Calculated properties

transition-state theory on optB88-vdW//r²SCAN+rVV10 gives bis(ethylcyclopentadienyl)ruthenium adsorbed on a full inhibitor layer of butyl(dimethylamino)dimethylsilane (bound by SiMe2(nBu)(NMe2) + H* → SiC6H15* + C2H7N; 2.1 per nm²) on amorphous SiO2 with 4.1 OH/nm² (supercell area 1.45 nm², p_gas = 10 Pa) (remark: not checked against measurements; one patch of a glass that a learned potential made; the slab has a lower form; with estimated vibrations) a log10 of the equilibrium fractional coverage by the intact molecule, ignoring reactions (250 °C) of -5.8.